First-principles data

- WS2 doped to 10^19.6 cm⁻³ with niobium and grown at 600 °C with the anion chemical potential a fraction 0.6 of the way from the anion-poor to the anion-rich limit: our DFT code (r2SCAN) (remark: in holes, at the solubility limit) log10 of the doping limit in cm⁻³ 20.33
- GdIr5 in P6/mmm: r2SCAN meta-GGA mean atomic volume 17 A^3/atom
- (001)-oriented YFeCoGe2 surface in #119: RPBE ΔE_H (RPBE) -0.26 eV, ΔE_N (RPBE) -0.34 eV, RPBE adsorption energy difference E_ads(H) − E_ads(N) 0.08 eV
- niobium oxide dichloride in #12: DD-r2SCANH with spin-orbit coupling minimum direct energy gap less the fundamental gap with the dielectric-dependent hybrid DD-r²SCANH 0.11 eV
- praseodymium aluminate in #167, ion: O, by: vacancy, directions: 3: r2SCAN (on a learned potential's structures, which DFT didn't relax again where its forces were small, with any size correction from that potential's own relaxations) activation barrier for oxygen vacancy migration in three dimensions 0.74 eV
- SnS with 10% SnSe, doped with 10^18.55 cm⁻³ Li and 10^20.7 cm⁻³ Ge, grown at 400 °C with anion share 1 and 10^−1.5 bar of hydrogen, annealed at 400 °C: our DFT code (r2SCAN) (remark: hydrogen from H2 or its compound with the anion, whichever gives it the lower chemical potential) log10 p (cm^-3) 19.79, log10 of the solubility limit in cm⁻³ 20.02, dopant chemical potential relative to saturation -0.0342 eV
- (10-11)-oriented Ti2InN MAX phase surface: r2SCAN+rVV10 surface energy 2.0 J/m2
- {Ca9Y3}[Al8](Si9Al3)O48:Ce: VASP (LDA) unit-cell parameter of the host 11.786 Å, luminescence energy 2.459 eV